First-principles data

crystal & space group & case & theory & calculated band-gap energy [eV] \\
\hline
Ga$_{3}$AlP$_{2}$As$_{2}$ & No. 42 & biaxially strained by +1% in the (100) plane & MS2 & 1.52 \\